Calculated properties

(11-20)-oriented α-trigermanium tetranitride surface, top layer half a layer of N, then Ge, from the bulk band edges by r2SCAN → ionization potential 7.64 eV
Co0.25Ni0.75TiO3 (#148), randomly mixed alloy by r2SCAN+U → mean sizes of spin moments in atomic spheres (Co) 2.58 μB, mean sizes of spin moments in atomic spheres (Ni) 1.69 μB, mean sizes of spin moments in atomic spheres (O) 0.05 μB